{"compound": "monoclinic aluminum vanadate", "space_group": "C2/m, no. 12", "method": "HSE", "calculated bandgap [eV]": 3.76}